Simulation summary

A neutral oxygen interstitial (O_{i}) in rhombohedral NiCoSi4 (R-3m, No. 166) (24-atom simulation cell, with respect to the elemental phases) was studied in WC (remark: doubtful: it includes the strain energy of another functional's geometry), where its E_f equals -0.37 eV.
A neutral Zn vacancy (site 2 of 3) in CdZn3Te4 (P3m1) (32-atom cell, from the pure elements) was studied in PBEsol, where its E_f equals 2.15 eV.
A neutral palladium vacancy (V_{Pd}) (8-fold site) in hexagonal Pd5La (P6/mmm, No. 191) (36-atom host supercell, Pd-rich regime) was studied in PBEsol (remark: doubtful), where its E_f equals 1.57 eV.
A neutral germanium vacancy (V_{Ge}) (site 3 of 3) in orthorhombic Mo2Nb2Ge3Si5 (Amm2, No. 38) (36-atom simulation cell, with respect to the elemental phases) was studied in LDA (remark: doubtful: it includes the strain energy of another functional's geometry), where its E_f equals 3.14 eV.
A neutral oxygen vacancy (V_{O}) (site 4 of 4) in monoclinic InScSi2O7 (C2, No. 5) (33-atom simulation cell, with respect to the elemental phases) was studied in MACE-MPA-0 (machine-learned potential), where its E_f equals 5.66 eV.
Within optB88-vdW, a neutral tungsten vacancy (V_{W}) (site 2 of 3) in trigonal W3TaS7Se (P3m1, No. 156) (36-atom simulation cell, with respect to the elemental phases) (remark: doubtful: it includes the strain energy of another functional's geometry) is found to have an E_f of 5.51 eV.
A neutral Co vacancy (site 2 of 3) in ScCo6InN2 (P4/mmm) (40-atom cell, from the pure elements) was studied in SevenNet-0 (machine-learned potential), where its E_f equals 0.24 eV.
Neutral antisite tellurium on the mercury sublattice (Te_{Hg}) (next to 3 Se and 1 Te) in rhombohedral Hg2Cd2SeTe3 (R3m, No. 160) (32-atom simulation cell, with respect to the elemental phases) was studied in PBEsol (remark: doubtful: it includes the strain energy of another functional's geometry), where its E_f equals 1.50 eV.
A neutral silicon vacancy (V_{Si}) in tetragonal Ge2Si (I-4m2, No. 119) (30-atom host supercell, Si-rich regime) was studied in PET-OMAD-S (machine-learned potential), where its E_f equals 2.42 eV.
A neutral tellurium vacancy (V_{Te}) (next to 3 Cd and 1 Mg) in trigonal MgCdTe2 (P3m1, No. 156) (36-atom simulation cell, with respect to the elemental phases) was studied in PBE+D3(BJ) (remark: doubtful: it includes the strain energy of another functional's geometry), where its E_f equals 2.60 eV.
Within PBE, neutral antisite silicon on the titanium sublattice (Si_{Ti}) in tetragonal NiTiSi2 (P4/mmm, No. 123) (32-atom simulation cell, with respect to the elemental phases) (remark: doubtful: it includes the strain energy of another functional's geometry) is found to have an E_f of 3.32 eV.
Neutral antisite aluminum on the indium sublattice (Al_{In}) (site 2 of 3) in trigonal Al2GaIn3N6 (P3m1, No. 156) (36-atom simulation cell, with respect to the elemental phases) was studied in SevenNet-l3i5 (machine-learned potential), where its E_f equals -3.18 eV.
Within PET-OMat-S (machine-learned potential), a neutral nitrogen vacancy (V_{N}) (site 7 of 8) in monoclinic Si3Ge3N8 (Pm, No. 6) (28-atom simulation cell, with respect to the elemental phases) is found to have an E_f of 2.74 eV.
A neutral aluminum vacancy (V_{Al}) (next to 1 N) in monoclinic Al2Ga4As5N (Pm, No. 6) (24-atom simulation cell, with respect to the elemental phases) was studied in PBEsol, where its E_f equals 3.27 eV.
Neutral antisite aluminum on the zirconium sublattice (Al_{Zr}) in D022 zirconium trialuminide (I4/mmm, No. 139) (36-atom host supercell, Al-rich regime) was studied in r2SCAN+rVV10 (remark: doubtful: it includes the strain energy of another functional's geometry), where its E_f equals 0.90 eV.
A neutral lithium interstitial (Li_{i}) in trigonal Ti2Si3C5 (P3m1, No. 156) (30-atom simulation cell, with respect to the elemental phases) was studied in r2SCAN (remark: doubtful: the cells may differ in a second way, such as a distortion that only some of them made, so their differences needn't come from the stated change), where its E_f equals 1.19 eV.
A neutral indium vacancy (V_{In}) (site 4 of 4) in monoclinic AlGaIn4Sb6 (Pm, No. 6) (24-atom simulation cell, with respect to the elemental phases) was studied in r2SCAN (remark: doubtful), where its E_f equals 2.70 eV.
A neutral tungsten vacancy (V_{W}) (next to 6 Se) in trigonal MoW3Se4Te4 (P3m1, No. 156) (36-atom simulation cell, with respect to the elemental phases) was studied in rev-vdW-DF2, where its E_f equals 4.39 eV.
Within PBE+D3(BJ), a neutral sulfur vacancy (V_{S}) in trigonal Al4Se3S (P3m1, No. 156) (32-atom simulation cell, with respect to the elemental phases) is found to have an E_f of 4.02 eV.
Within PBEsol+D3(BJ), a neutral oxygen vacancy (V_{O}) (site 2 of 6) in trigonal Zn5CaO6 (P3m1, No. 156) (36-atom simulation cell, with respect to the elemental phases) (remark: doubtful: it includes the strain energy of another functional's geometry) is found to have an E_f of 4.71 eV.
Within PET-OMat-S (machine-learned potential), a neutral germanium vacancy (V_{Ge}) in cubic Si4GeC3 (P-43m, No. 215) (32-atom simulation cell, with respect to the elemental phases) is found to have an E_f of 1.07 eV.
Within r2SCAN, a neutral fluorine vacancy (V_{F}) in tetragonal silver tetrafluoroaurate (AgAuF4) (I4/mcm, No. 140) (24-atom simulation cell, with respect to the elemental phases) is found to have an E_f of 3.04 eV.
Within PBEsol, a neutral silicon vacancy (V_{Si}) in orthorhombic TiSi2O6 (C222, No. 21) (36-atom simulation cell, with respect to the elemental phases) (remark: doubtful) is found to have an E_f of 13.34 eV.
A neutral Hf vacancy in HfTaC2 (R-3m) (28-atom cell, from the pure elements) was studied in PET-OMAD-S (machine-learned potential), where its E_f equals 6.55 eV.
A neutral phosphorus vacancy (V_{P}) in rhombohedral AlGaNP (R3m, No. 160) (28-atom simulation cell, with respect to the elemental phases) was studied in PBEsol (remark: doubtful: it includes the strain energy of another functional's geometry), where its E_f equals 1.80 eV.
Within r2SCAN, a neutral germanium vacancy (V_{Ge}) (site 6 of 7) in monoclinic Ge7Si3 (Cm, No. 8) (30-atom host supercell, Si-rich regime) (remark: doubtful: it includes the strain energy of another functional's geometry) is found to have an E_f of 2.91 eV.
A neutral mercury vacancy (V_{Hg}) in orthorhombic HgCa (Cmmm, No. 65) (biaxially strained by +1% in the (110) plane, supercell of 32 atoms, mercury-rich) was studied in MACE-MPA-0 (machine-learned potential), where its E_f equals 1.24 eV.
A neutral zirconium self-interstitial (Zr_{i}) in trigonal Zr2S3Se (P3m1, No. 156) (24-atom simulation cell, with respect to the elemental phases) was studied in LDA (remark: doubtful: it includes the strain energy of another functional's geometry), where its E_f equals -4.87 eV.
A neutral tin vacancy (V_{Sn}) (next to 6 Se) in trigonal Sn3SSe2 (P-3m1, No. 164) (24-atom simulation cell, with respect to the elemental phases) was studied in MACE-MPA-0 (machine-learned potential), where its E_f equals 0.67 eV.
A neutral nitrogen vacancy (V_{N}) in trigonal tungsten mononitride (WN) (P3m1, No. 156) (biaxially strained by +1% in the (0001) plane, supercell of 36 atoms, tungsten-rich) was studied in PET-OMAD-S (machine-learned potential), where its E_f equals 0.00 eV.
A neutral silicon vacancy (V_{Si}) in β-molybdenum disilicide (P6222, No. 180) (27-atom host supercell, Si-rich regime) was studied in MACE-MPA-0 (machine-learned potential), where its E_f equals 1.42 eV.
A neutral N vacancy in Ti2CN (P4/mmm) (32-atom cell, from the pure elements) was studied in MACE-MPA-0 (machine-learned potential), where its E_f equals 3.06 eV.